Relaxed structures from a DFT study of the aqueous cleavage of the Y-O bond of YCl2(H2O)-OY(OH)2(H2O) (a cluster model of Y2O3) by HF2⁻; 3 further explicit waters

They can include metastable forms and fragments. Learned potentials proposed many of the starting structures.

The products' complex (2 Cl, 2 F, 13 H, 8 O and 2 Y atoms, charge -1, singlet), relaxed in B3LYP-D4 in a continuum of water:
27
pbc="F F F"
O 1.047 -3.051 1.518
Y -0.371 -1.876 0.468
O -0.025 -0.001 2.03
O -2.027 -0.209 -0.236
O 1.004 -0.85 -0.995
Y 0.69 2.991 -0.818
O 2.123 1.265 0.012
Cl 1.498 4.607 1.116
Cl -1.166 4.555 -1.881
F -0.783 2.001 0.492
F 2.196 3.54 -2.198
O 0.07 1.2 -2.286
O -2.105 -2.303 2.157
O -1.362 -3.295 -0.837
H 1.64 -3.538 2.096
H -0.244 0.841 1.557
H -1.663 0.695 -0.061
H -2.226 -0.231 -1.185
H 1.617 -1.401 -1.503
H 1.787 0.372 -0.344
H 3.057 1.329 -0.237
H 0.408 0.327 -1.885
H 0.424 1.244 -3.187
H -2.152 -1.663 2.885
H -3.014 -2.379 1.825
H 0.9 0.09 2.304
H -1.321 -4.26 -0.807

The reactants' complex (2 Cl, 2 F, 13 H, 8 O and 2 Y atoms, charge -1, singlet), relaxed in B3LYP-D4 in a continuum of water:
27
pbc="F F F"
O 1.823 -1.004 -1.17
Y -0.122 -0.33 -1.895
O -0.6 -0.786 -3.94
O 1.307 2.184 1.406
O -1.089 0.729 -0.169
Y -0.36 0.695 1.956
O 0.621 1.801 -2.525
Cl -2.217 2.494 2.506
Cl 0.627 0.63 4.434
F -0.766 -3.026 1.254
F 1.602 3.263 -0.776
O -1.837 -1.08 2.452
O -1.181 -2.308 -1.14
O 1.023 -1.096 1.32
H 2.65 -0.543 -1.367
H -1.37 -0.588 -4.487
H 1.987 2.512 2.012
H 1.443 2.649 0.49
H 1.091 1.937 -3.361
H 1.043 2.425 -1.83
H -1.792 1.365 -0.365
H -2.087 -1.284 3.366
H -1.498 -1.938 2.035
H -1.183 -3.087 -1.716
H -1.034 -2.642 -0.197
H 0.478 -1.927 1.309
H 1.443 -1.045 0.4
